Calculated properties

Within r2SCAN, an O_C center in trigonal AlNbCN [P3m1, no. 156] (1/9 substitution) is found to have a density of states N(E) averaged over approximately EF ± 0.4 eV of 0.384 states/eV per atom.
Within PBEsol, an In_Mg center (8-fold site) in tetragonal Mg₄Ag₃Ga [P4/mmm, no. 123] (1/16 substitution) (remark: doubtful) is found to have an energy of substitution of 0.41 eV.
Within r2SCAN, a neutral Mg_Ga center in monoclinic MgGaAlO₄ [Cm, no. 8] (28-atom supercell) is found to have a total spin moment ms of the cell of 1 μB and a maximum local spin moment of 0.273 μB.
monoclinic InGaLu₂O₆ [C2/m, no. 12] was studied in PBEsol, where its bulk modulus K equals 191 GPa.
Within HSE06, a rhombohedral LaYGeSe(112̄0) slab [R3m, no. 160] (4.2 Å thick film) is found to have an IP of 3.76 eV.
Within MACE-MPA-0 (machine-learned potential), a rhombohedral Ir₄Ni(101̄1) slab [R3̄m, no. 166] (9.3 Å thick film) is found to have a surface energy per unit area of 2.69 J/m^2.
Within evGW@r²SCAN, Co substituting for Au (6-fold site) in Au2BrI [Cmme] (1 in 16) is found to have a computed largest Eg near the Fermi energy of 1.743 eV and a computed HOMO-LUMO energy gap ΔEHL of 1.743 eV.
a tetragonal Y₅AgIn₄(101) slab [P4/mmm, no. 123] (10.5 Å thick film) was studied in BLYP, where its work function φ equals 2.75 eV.
A neutral V_Cl center in monoclinic Sb₃O₄Cl [P2/c, no. 13] (32-atom supercell) was studied in HSE06, where its avg. 1NN radial relaxation around the defect (+ outward, − inward) equals -0.045 angstrom and its largest host-atom relaxation distance equals 0.186 angstrom.
Within r2SCAN, a Ga_Cu center in tetragonal copper zinc tin selenide (Cu₂ZnSnSe₄) [I4̄2m, no. 121] (1/10 substitution) (remark: doubtful) is found to have an energy of substitution of 0.48 eV.
Ta substituting for Al in rhombohedral BiAlO3 [R3c] (1 in 8) was studied in r2SCAN, where its cell parameter a equals 5.451 angstrom, its c lattice constant equals 13.27 angstrom, its ⟨dNN⟩ (dopant site, 6-fold coordination) equals 2.050 angstrom and its relative change in volume per atom equals 2.254 %.
Within AM05+U, a neutral Se_Ag center in monoclinic SrAgCrSe₃ [P2₁/m, no. 11] (24-atom supercell) (remark: doubtful: the moment doesn't fit the electron count, so bands are partly filled on this k-mesh) is found to have a total spin moment ms of the cell of 12.33 μB and a maximum local spin moment of 3.619 μB.